DFT results

formula & space group & case & theory & remark & result \\
\hline
Ba3FeBi2O9 & P-3m1 & - & MS0 & - & density of states within about 0.4 eV of the Fermi level 0.102 states/eV per atom; spin polarisation near the Fermi level -6.30 %; largest spin moment on one atom 3.909 μB \\
AgCu6 & Immm & (110) surface, 6.3 Å film & DFT (r2SCAN) & - & mean distance to the nearest neighbour 2.510 Å; distance between the film's outermost nuclei 4.544 Å; shortest distance between two atoms 2.485 Å \\
tetragonal NiFeZr₄ & I422 & point defect Co(Ni), 1 in 4 & DFT (r2SCAN) & - & density of states within about 0.4 eV of the Fermi level 1.003 states/eV per atom \\
tetragonal Mg₄CsP₂As & P4/mmm & point defect Ge(As), 1 in 4 & DFT-PBEsol & - & net spin moment of the cell 0.971 μB; largest spin moment on one atom 0.143 μB \\
rhombohedral ScNa₂KBr₆ & R3 & - & r2SCAN+D3(BJ)-ATM & - & computed widest gap near the Fermi level 3.822 eV; computed gap between filled and empty levels 3.822 eV \\
hexagonal CuEuSb & P6₃/mmc & point defect Sbᵢ⁰, 24-atom cell & WC & doubtful: the average over energy may be far from the value at the Fermi level itself, and can even change the other way & density of states within about 0.4 eV of the Fermi level 2.104 states/eV per atom; spin polarisation near the Fermi level 90.39 % \\
tetragonal Al₅Cu₃NiCo (110) surface & P4mm & 6.2 Å film & hybrid DFT (HSE06) & doubtful & work function 4.7 eV \\
monoclinic NiHf₂Si₂ (010) surface & C2/m & 7.7 Å film & DFT-PBEsol & - & density of states within about 0.2 eV of the Fermi level 0.714 states/eV per atom \\
rhombohedral ZrAg₃KSe₃S & R3m & - & DFT (r2SCAN) & - & volume 29 Å³ per atom \\
trigonal In₂Mg₇ (0001) surface & P3̄1m & 7.8 Å film & WC & - & work function 3.4 eV \\
tetragonal ZrY₂P₃ (100) surface & I4/mmm & 3.9 Å film & HSEsol+SOC & - & work function 3.3 eV \\
rhombohedral MnSrF₆ & R3̄m & point defect O(F), 1 in 24 & r2SCAN+rVV10 & doubtful & net spin moment of the cell 11 μB; largest spin moment on one atom 2.558 μB \\
double perovskite TaAlCa₂O₆ & - & - & SevenNet-l3i5 (machine-learned potential) & - & lowest optical phonon at the zone centre (negative if imaginary) 97.87 cm⁻¹ \\
cubic U₃HfN₄ & Pm3̄m & - & DFT-PBEsol & - & density 14.84 g/cm³; mean distance to the nearest neighbour 2.368 Å; lattice constant a 4.735 Å; mean distance from U to its 6 nearest neighbours 2.368 Å; mean distance from Hf to its 6 nearest neighbours 2.368 Å \\
tetragonal AlIn₄Sb₅ (100) surface & I4̄m2 & 9.1 Å film & DFT-PBEsol & - & surface energy 0.5 J/m² \\
orthorhombic CuGe₂As₃ (010) surface & Imm2 & 11.8 Å film & HISS+SOC & - & work function 4.9 eV \\
AgGaSnS4 & I-4 & Bi substituting for Sn, 1 in 5 & DFT (r2SCAN) & - & net spin moment of the cell 1 μB; largest spin moment on one atom 0.155 μB \\
monoclinic Ag₂Ba₂S₂Se & C2/m & - & MACE-MPA-0+D3(BJ) (machine-learned potential) & - & volume 28 Å³ per atom \\
triclinic Al₂In₂AsSb₃ (010) surface & P1 & 6.6 Å film & optPBE-vdW & doubtful: it includes the strain energy of another functional's geometry & surface energy 0.6 J/m² \\
tetragonal Cu₂PdSc₂ (101) surface & I4/mmm & 9.6 Å film & hybrid DFT (HSE06) & - & computed band gap 0.0 eV \\
trigonal AlGa₂P₂As & P3m1 & - & GW (G0W0 from r2SCAN) & - & computed widest gap near the Fermi level 1.900 eV; computed gap between filled and empty levels 1.900 eV \\
monoclinic Al₄Ti₈C₃N & P2/m & point defect Nᵢ⁰, 32-atom cell, from the pure elements & DFT-PBEsol & - & formation energy -1.3 eV \\
VNi3 & Pmmn & (100) surface, 4.0 Å film & HSE12s & doubtful: it includes the strain energy of another functional's geometry & surface energy 2.3 J/m² \\
trigonal WPtSrO₆ (112̄0) surface & P312 & 5.2 Å film & hybrid DFT (HSE06) & doubtful: a missing or small moment may come from starting with too little spin, or none & computed band gap 1.6 eV \\